Relaxed structures from a DFT study of CCCHCCF adsorbed on Al/Cu-terminated θ-CuAl2(101)

They can include metastable forms and reference structures, such as a clean host or a free molecule. Learned potentials proposed many of the starting structures, and made any amorphous part.

A slab (Al48C5Cu24FH), relaxed in rev-vdW-DF2 with the first 30 atoms held:
79
Lattice="12.0884 0 0 -3.0221 11.6434 0 0 0 22.5" pbc="T T F"
Al 3.979 2.763 6
Al 10.023 2.763 6
Al 0.957 6.644 6
Al 7.001 6.644 6
Al -2.065 10.525 6
Al 3.979 10.525 6
Cu 0 1.254 6.348
Cu 6.044 1.254 6.348
Cu 3.022 5.135 6.348
Cu 9.066 5.135 6.348
Cu 0 9.016 6.348
Cu 6.044 9.016 6.348
Al 0.957 3.626 6.696
Al 7.001 3.626 6.696
Al 3.979 7.507 6.696
Al 10.023 7.507 6.696
Al 0.957 11.388 6.696
Al 7.001 11.388 6.696
Al 2.065 1.235 7.896
Al 8.11 1.235 7.896
Al -0.957 5.116 7.896
Al 5.088 5.116 7.896
Al 2.065 8.997 7.896
Al 8.11 8.997 7.896
Cu 3.022 3.607 8.244
Cu 9.066 3.607 8.244
Cu 0 7.488 8.244
Cu 6.044 7.488 8.244
Cu 3.022 11.369 8.244
Cu 9.066 11.369 8.244
Al 5.078 2.081 8.587
Al 11.127 2.093 8.623
Al 2.021 5.955 8.598
Al 8.087 5.969 8.58
Al -0.998 9.826 8.585
Al 5.096 9.87 8.588
Al 3.974 7.477 9.65
Al 0.94 11.33 9.721
Al 0.955 3.579 9.805
Al 7.008 3.563 9.791
Al 10.037 7.438 9.777
Al 7.019 11.349 9.758
Cu 2.997 2.058 10.149
Cu 2.994 9.805 10.114
Cu 9.023 9.789 10.149
Cu 9.07 2.082 10.18
Cu -0.037 5.901 10.217
Cu 6.096 5.906 10.176
Al 7.062 0.46 10.448
Al 3.969 4.43 10.421
Al 0.958 0.474 10.49
Al 0.925 8.254 10.498
Al 6.998 8.188 10.568
Al 9.845 4.463 10.688
Al 5.037 1.856 11.587
Al 11.117 2.059 11.646
Al -1.016 9.747 11.641
Al 5.017 9.734 11.663
Al 2.051 5.921 11.777
Cu 3.01 0.393 12.004
Cu 9.113 0.399 12.022
Cu 5.957 4.139 12.04
Cu 2.967 8.232 11.974
Al 4.782 6.687 12.148
Cu 9.075 8.228 12.064
Cu 0.059 4.384 12.219
Al 7.863 5.996 12.211
Al 1.724 2.474 12.332
Al 1.649 10.302 12.321
Al 7.636 2.352 12.37
Al -1.439 6.429 12.396
Al 7.687 10.259 12.358
C 1.888 4.316 13.233
C 5.227 5.42 13.609
C 6.617 5.42 13.747
C 2.945 4.628 13.91
C 4.169 4.896 14.45
F 7.155 4.857 14.893
H 4.334 4.716 15.519

A slab (Al48C5Cu24FH), relaxed in rev-vdW-DF2 with the first 30 atoms held:
79
Lattice="12.0884 0 0 -3.0221 11.6434 0 0 0 22.5" pbc="T T F"
Al 3.979 2.763 6
Al 10.023 2.763 6
Al 0.957 6.644 6
Al 7.001 6.644 6
Al -2.065 10.525 6
Al 3.979 10.525 6
Cu 0 1.254 6.348
Cu 6.044 1.254 6.348
Cu 3.022 5.135 6.348
Cu 9.066 5.135 6.348
Cu 0 9.016 6.348
Cu 6.044 9.016 6.348
Al 0.957 3.626 6.696
Al 7.001 3.626 6.696
Al 3.979 7.507 6.696
Al 10.023 7.507 6.696
Al 0.957 11.388 6.696
Al 7.001 11.388 6.696
Al 2.065 1.235 7.896
Al 8.11 1.235 7.896
Al -0.957 5.116 7.896
Al 5.088 5.116 7.896
Al 2.065 8.997 7.896
Al 8.11 8.997 7.896
Cu 3.022 3.607 8.244
Cu 9.066 3.607 8.244
Cu 0 7.488 8.244
Cu 6.044 7.488 8.244
Cu 3.022 11.369 8.244
Cu 9.066 11.369 8.244
Al 5.079 2.084 8.627
Al 11.1 2.08 8.59
Al 2.047 5.956 8.612
Al 8.09 5.979 8.587
Al -0.99 9.841 8.579
Al 5.097 9.85 8.606
Al 7.034 3.634 9.742
Al 3.981 7.456 9.742
Al 10.044 7.466 9.732
Al 0.949 11.305 9.749
Al 0.951 3.565 9.753
Al 7.014 11.353 9.834
Cu 2.94 2.019 10.143
Cu 9.05 2.025 10.123
Cu -0.022 5.927 10.142
Cu 3 9.78 10.137
Cu 9.031 9.803 10.141
Cu 6.025 5.938 10.177
Al 7.053 0.378 10.442
Al 3.946 4.409 10.48
Al 9.98 4.401 10.52
Al 7.017 8.209 10.528
Al 0.968 8.251 10.498
Al 0.76 0.542 10.603
Al -1.018 9.744 11.623
Al 4.932 1.884 11.652
Al 2.064 5.924 11.701
Al 5.025 9.701 11.702
Al 8.051 5.87 11.799
Cu 2.944 0.399 12.018
Al 10.902 2.165 11.97
Cu 5.9 4.199 12
Cu 0.06 4.362 12.025
Cu 3.02 8.2 12.045
Cu 9.112 8.177 12.012
Al 7.498 2.364 12.108
Cu 9.043 0.367 12.185
Al -1.331 6.426 12.327
Al 1.624 10.284 12.336
Al 1.59 2.499 12.367
Al 4.926 6.722 12.369
Al 7.694 10.191 12.371
C 9.241 2.134 13.263
C 7.183 5.051 13.47
C 5.962 5.66 13.743
C 8.652 3.127 13.866
C 7.919 4.16 14.366
F 5.389 5.438 14.981
H 7.768 4.234 15.448

A slab (Al48C5Cu24FH), relaxed in rev-vdW-DF2 with the first 30 atoms held:
79
Lattice="12.0884 0 0 -3.0221 11.6434 0 0 0 22.5" pbc="T T F"
Al 3.979 2.763 6
Al 10.023 2.763 6
Al 0.957 6.644 6
Al 7.001 6.644 6
Al -2.065 10.525 6
Al 3.979 10.525 6
Cu 0 1.254 6.348
Cu 6.044 1.254 6.348
Cu 3.022 5.135 6.348
Cu 9.066 5.135 6.348
Cu 0 9.016 6.348
Cu 6.044 9.016 6.348
Al 0.957 3.626 6.696
Al 7.001 3.626 6.696
Al 3.979 7.507 6.696
Al 10.023 7.507 6.696
Al 0.957 11.388 6.696
Al 7.001 11.388 6.696
Al 2.065 1.235 7.896
Al 8.11 1.235 7.896
Al -0.957 5.116 7.896
Al 5.088 5.116 7.896
Al 2.065 8.997 7.896
Al 8.11 8.997 7.896
Cu 3.022 3.607 8.244
Cu 9.066 3.607 8.244
Cu 0 7.488 8.244
Cu 6.044 7.488 8.244
Cu 3.022 11.369 8.244
Cu 9.066 11.369 8.244
Al 5.075 2.096 8.59
Al 11.122 2.085 8.597
Al 8.104 5.943 8.609
Al 2.053 5.966 8.561
Al -0.966 9.833 8.595
Al 5.039 9.854 8.595
Al 0.946 11.348 9.738
Al 7.017 3.548 9.76
Al 0.991 3.594 9.754
Al 10.012 7.446 9.752
Al 3.98 7.464 9.783
Al 7.011 11.321 9.76
Cu 9.037 2.025 10.12
Cu 6.064 5.914 10.127
Cu 9.057 9.807 10.142
Cu 3.021 2.055 10.163
Cu -0.02 5.959 10.151
Cu 2.981 9.817 10.22
Al 0.971 8.292 10.439
Al 0.965 0.508 10.525
Al 6.983 0.496 10.526
Al 4.076 4.327 10.495
Al 9.984 4.424 10.514
Al 7.056 8.233 10.521
Al 2.154 5.853 11.486
Al 11.039 1.968 11.621
Al 5.092 9.76 11.604
Al 8.133 5.924 11.725
Al -0.989 9.806 11.659
Al 5.034 1.945 11.772
Cu -0.123 4.275 11.94
Cu 9.084 0.408 12.027
Cu 3.001 0.453 12.034
Cu 6.124 4.284 12.036
Cu 3.1 8.146 12.107
Cu 9.135 8.203 12.059
Al 7.745 2.496 12.345
Al 4.863 6.435 12.324
Al 1.78 2.579 12.359
Al -0.82 7.011 12.353
Al 7.74 10.289 12.365
Al 1.776 10.55 12.388
C 1.287 5.426 13.233
C 1.213 4.095 13.606
C 1.887 9.035 13.622
C 1.442 7.861 13.759
C 0.71 6.64 13.888
F 0.647 3.765 14.831
H 0.226 6.506 14.868

A slab (Al48C5Cu24FH), relaxed in rev-vdW-DF2 with the first 30 atoms held:
79
Lattice="12.0884 0 0 -3.0221 11.6434 0 0 0 22.5" pbc="T T F"
Al 3.979 2.763 6
Al 10.023 2.763 6
Al 0.957 6.644 6
Al 7.001 6.644 6
Al -2.065 10.525 6
Al 3.979 10.525 6
Cu 0 1.254 6.348
Cu 6.044 1.254 6.348
Cu 3.022 5.135 6.348
Cu 9.066 5.135 6.348
Cu 0 9.016 6.348
Cu 6.044 9.016 6.348
Al 0.957 3.626 6.696
Al 7.001 3.626 6.696
Al 3.979 7.507 6.696
Al 10.023 7.507 6.696
Al 0.957 11.388 6.696
Al 7.001 11.388 6.696
Al 2.065 1.235 7.896
Al 8.11 1.235 7.896
Al -0.957 5.116 7.896
Al 5.088 5.116 7.896
Al 2.065 8.997 7.896
Al 8.11 8.997 7.896
Cu 3.022 3.607 8.244
Cu 9.066 3.607 8.244
Cu 0 7.488 8.244
Cu 6.044 7.488 8.244
Cu 3.022 11.369 8.244
Cu 9.066 11.369 8.244
Al 5.08 2.098 8.559
Al 11.117 2.069 8.598
Al 2.051 5.977 8.57
Al 8.076 5.954 8.565
Al 5.074 9.848 8.611
Al -0.986 9.851 8.606
Al 0.954 3.607 9.684
Al 3.996 7.437 9.739
Al 9.994 7.448 9.717
Al 7.036 3.552 9.758
Al 0.968 11.331 9.784
Al 7.014 11.315 9.769
Cu 3.041 2.047 10.125
Cu -0.03 5.931 10.138
Cu 6.029 5.905 10.124
Cu 9.102 2.018 10.19
Cu 3.008 9.809 10.176
Cu 9.06 9.831 10.184
Al 0.963 0.577 10.403
Al 3.991 4.398 10.481
Al 10.02 4.359 10.523
Al 6.992 8.224 10.464
Al 7.077 0.462 10.565
Al 0.856 8.275 10.563
Al 5.123 2.059 11.558
Al 8.048 5.836 11.643
Al 2.013 5.854 11.661
Al 5.024 9.702 11.7
Al 11.161 2.053 11.751
Al -1.163 9.656 11.833
Cu 3.038 0.604 12.034
Cu -0.014 4.348 12.026
Cu 6.062 4.321 12.028
Cu 3.059 8.103 11.981
Cu 8.989 8.101 12.003
Cu 9.113 0.403 12.156
Al 1.868 2.857 12.243
Al 7.741 2.57 12.346
Al -1.362 6.445 12.318
Al 1.711 10.123 12.32
Al 7.678 10.125 12.332
Al 4.728 6.394 12.353
C 10.92 0.451 13.09
C -0.876 10.911 13.418
C 0.5 10.943 13.679
C 11.959 0.079 13.76
C -1.921 11.445 14.264
F 0.95 11.486 14.866
H 1.316 0.035 15.314

A slab (Al48C5Cu24FH), relaxed in rev-vdW-DF2 with the first 30 atoms held:
79
Lattice="12.0884 0 0 -3.0221 11.6434 0 0 0 22.5" pbc="T T F"
Al 3.979 2.763 6
Al 10.023 2.763 6
Al 0.957 6.644 6
Al 7.001 6.644 6
Al -2.065 10.525 6
Al 3.979 10.525 6
Cu 0 1.254 6.348
Cu 6.044 1.254 6.348
Cu 3.022 5.135 6.348
Cu 9.066 5.135 6.348
Cu 0 9.016 6.348
Cu 6.044 9.016 6.348
Al 0.957 3.626 6.696
Al 7.001 3.626 6.696
Al 3.979 7.507 6.696
Al 10.023 7.507 6.696
Al 0.957 11.388 6.696
Al 7.001 11.388 6.696
Al 2.065 1.235 7.896
Al 8.11 1.235 7.896
Al -0.957 5.116 7.896
Al 5.088 5.116 7.896
Al 2.065 8.997 7.896
Al 8.11 8.997 7.896
Cu 3.022 3.607 8.244
Cu 9.066 3.607 8.244
Cu 0 7.488 8.244
Cu 6.044 7.488 8.244
Cu 3.022 11.369 8.244
Cu 9.066 11.369 8.244
Al 5.073 2.093 8.585
Al 11.147 2.107 8.608
Al 2.057 5.96 8.569
Al 8.098 5.956 8.574
Al -0.966 9.834 8.589
Al 5.037 9.849 8.595
Al 10.025 7.446 9.732
Al 0.961 11.34 9.716
Al 7.001 11.332 9.747
Al 7.025 3.548 9.753
Al 1.004 3.611 9.817
Al 3.986 7.445 9.783
Cu 9.053 2.038 10.134
Cu 6.068 5.9 10.104
Cu 9.04 9.802 10.135
Cu 3.028 2.04 10.151
Cu 0.003 5.928 10.181
Cu 2.968 9.809 10.217
Al 0.991 0.47 10.514
Al 6.993 0.49 10.515
Al 4.032 4.356 10.49
Al 10.021 4.383 10.516
Al 0.979 8.227 10.474
Al 7.004 8.247 10.5
Al 11.07 1.957 11.629
Al 2.111 5.851 11.604
Al -1.019 9.716 11.637
Al 5.073 9.782 11.612
Al 5.034 1.943 11.725
Al 8.057 5.884 11.666
Cu 3.051 0.384 11.998
Cu 9.086 0.422 12.029
Cu 6.094 4.266 12.017
Cu 9.048 8.203 12.029
Cu -0.103 4.293 12.103
Cu 3.174 8.153 12.081
Al 1.792 2.51 12.294
Al 7.712 2.48 12.35
Al 4.88 6.415 12.321
Al -1.38 6.469 12.317
Al 1.588 10.26 12.411
Al 7.712 10.292 12.35
C 1.635 5.279 13.477
C 1.363 3.914 13.647
C 1.913 8.78 13.628
C 1.777 7.608 14.087
C 1.597 6.292 14.47
F 0.917 3.497 14.895
H 1.457 6.049 15.53
